Simulation summary

We ran r2SCAN on Mn2PtN in I-4m2 and found that its largest local moment is 3.08 Bohr magnetons, its μ0M is 0.00 T, its absolute spin polarisation at the Fermi level is 0.00 % and its ferromagnetic stabilization energy relative to the lowest competing magnetic order is -154.6 meV per magnetic atom.
We ran r2SCAN on CoRu7 in P-6m2 and found that its largest local moment is 1.44 Bohr magnetons, its μ0M is 0.00 T, its absolute spin polarisation at the Fermi level is 0.00 % and its ferromagnetic stabilization energy relative to the lowest competing magnetic order is -39 meV per magnetic atom.
We ran r²SCAN+U on Ti3WO8 in Pm and found that its largest local moment is 0.81 Bohr magnetons and its μ0M is 0.00 T.
We ran HSE06+D3 on Fe2HfSe4 in C2/c and found that its largest local moment is 3.35 Bohr magnetons, its μ0M is 0.00 T and its ferromagnetic stabilization energy relative to the lowest competing magnetic order is -158 meV per magnetic atom.
We ran r2SCAN on NbWCo2 in R3m (remark: the magnetic order is undecided) and found that its largest local moment is 1.87 Bohr magnetons, its μ0M is 0.29 T, its absolute spin polarisation at the Fermi level is 3 % and its ferromagnetic stabilization energy relative to the lowest competing magnetic order is -6 meV per magnetic atom.
When Mn2Be14Al3 in P-6m2 is calculated with r2SCAN, the largest local moment is 1.60 Bohr magnetons, the μ0M is 0.00 T, the absolute spin polarisation at the Fermi level is 0.00 % and the ferromagnetic stabilization energy relative to the lowest competing magnetic order is -52.6 meV per magnetic atom.
We ran r2SCAN on LaMnNi2 in P2/c and found that its largest local moment is 3.64 Bohr magnetons, its μ0M is 0.00 T and its absolute spin polarisation at the Fermi level is 0.00 %.
We ran r2SCAN on Ti6MnGe in Pmmn and found that its largest local moment is 3.65 Bohr magnetons, its μ0M is 0.20 T, its absolute spin polarisation at the Fermi level is 24 % and its ferromagnetic stabilization energy relative to the lowest competing magnetic order is 46 meV per magnetic atom.
When Ta3Fe6ZnGeSb in Imm2 is calculated with r2SCAN, the largest local moment is 1.83 Bohr magnetons, the μ0M is 0.00 T, the absolute spin polarisation at the Fermi level is 0.00 % and the ferromagnetic stabilization energy relative to the lowest competing magnetic order is -175 meV per magnetic atom.
When Ga3VO6 in Pbca is calculated with r²SCAN+U, the largest local moment is 1.48 Bohr magnetons, the μ0M is 0.00 T and the ferromagnetic stabilization energy relative to the lowest competing magnetic order is -20 meV per magnetic atom.
We ran r2SCAN on Y3MnFe2C6 in Amm2 and found that its largest local moment is 2.52 Bohr magnetons, its μ0M is 0.48 T, its absolute spin polarisation at the Fermi level is 19 % and its ferromagnetic stabilization energy relative to the lowest competing magnetic order is 28 meV per magnetic atom.
When W2Mn21B6 in I4mm is calculated with r2SCAN, the largest local moment is 3.57 Bohr magnetons, the μ0M is 0.00 T, the absolute spin polarisation at the Fermi level is 0.00 % and the ferromagnetic stabilization energy relative to the lowest competing magnetic order is -157 meV per magnetic atom.
When Mn9Ir4Pd7 in P4mm is calculated with r2SCAN, the largest local moment is 4.20 Bohr magnetons, the μ0M is 0.17 T, the absolute spin polarisation at the Fermi level is 7 % and the ferromagnetic stabilization energy relative to the lowest competing magnetic order is -164 meV per magnetic atom.
We ran r²SCANh on KNiO2 in C2/m (remark: the magnetic order is undecided) and found that its largest local moment is 0.78 Bohr magnetons, its μ0M is 0.00 T and its ferromagnetic stabilization energy relative to the lowest competing magnetic order is 0.0 meV per magnetic atom.
We ran r²SCAN+rVV10 on CoAu2Mo2Te5 in P2_1/m (remark: the magnetic order is undecided) and found that its largest local moment is 2.04 Bohr magnetons and its ferromagnetic stabilization energy relative to the lowest competing magnetic order is -15 meV per magnetic atom.
When AuRuO2 in R-3m is calculated with r2SCAN, the largest local moment is 0.71 Bohr magnetons, the μ0M is 0.23 T, the absolute spin polarisation at the Fermi level is 100 % and the ferromagnetic stabilization energy relative to the lowest competing magnetic order is 144 meV per magnetic atom.